Calculated properties

When In3Al3PAs5 in Cm (uniaxial strain ε = -3% along [001]) is calculated with GGA-PBEsol, the calculated bandgap energy is 0.65 eV.
As measured, NaInS2 (R-3m) has a band gap of 2.3 eV. When NaInS2 in R-3m is calculated with HSE06@PBE, the calculated bandgap energy is 2.79 eV.
We ran GGA-PBEsol on ordered Sr0.5Ca0.5TiO3 in Fm-3m and found that its lattice parameter along the a axis is 7.726 angstrom, its density ρ is 4.601 g/cm^3 and its average nearest-neighbor distance ⟨dNN⟩ is 2.091 angstrom.
When BaSn3O6 in R3m is calculated with MACE-MPA-0 (machine-learned potential), the formation energy from the elements is -1.57 eV/atom.
When CsCl (Fm-3m) is measured, the density is 3.23 g/cm³ (halite type, high-temperature phase) and a = 7.1 Å (rock-salt, high-temperature phase, above 445 C). When rocksalt CsCl in Fm-3m is calculated with GGA-PBEsol, the density ρ is 3.402 g/cm^3, the average nearest-neighbor distance ⟨dNN⟩ is 3.451 angstrom, the lattice parameter along the a axis is 6.901 angstrom and the mean Cs-site bond distance (CN = 6) is 3.451 angstrom.
We ran GGA-PBEsol on Ni3TeO6 in R3 (AFM, alternating (10-10) planes) and found that its net spin moment is 0.00 μ_B/atom.
We ran Stillinger-Weber (force field) on ordered Cd0.75Zn0.25S in P-43m ((001) in-plane biaxial strain of -1%) (remark: without LO-TO splitting) and found that its highest phonon wavenumber at q = 0 (without LO–TO splitting) is 423 1/cm.
When ordered PbHf0.5Ti0.5O3 in Amm2 is calculated with PBE+U, the calculated direct band gap is 2.369 eV.